DFT results

## Y-doped wurtzite Al0.75Sc0.25N with Y on 8.33% of cation sites, (0001)-oriented film at -1% biaxial strain, single Al32Sc12Y4N48 special quasirandom structure
r²SCAN+rVV10 results
remark: not checked against measurements
static dielectric constant perpendicular to c at fixed strain: 9.61
clamped static relative permittivity along the c axis: 12.67

## wurtzite ZnO with Mg on 8.33% of the cation sites, stress-free, one quasi-random Zn44Mg4O48 cell
r²SCAN+rVV10 results
remark: not checked against measurements
static dielectric constant perpendicular to c at fixed strain: 8.30
clamped static relative permittivity along the c axis: 9.14

## B-doped wurtzite GaN with B on 16.7% of cation sites, (0001)-oriented film at +3% biaxial strain, single Ga40B8N48 special quasirandom structure
PBEsol results
remark: not checked against measurements
static dielectric constant perpendicular to c at fixed strain: 11.61
clamped static relative permittivity along the c axis: 11.72

## cation-deficient wurtzite AlN with 2.08% of cation sites vacant to compensate Zr on 6.25% of cation sites, (0001)-oriented film at +2% biaxial strain, single Al44Zr3N48 special quasirandom structure
LDA results
remark: not checked against measurements
static dielectric constant perpendicular to c at fixed strain: 9.01
clamped static relative permittivity along the c axis: 12.87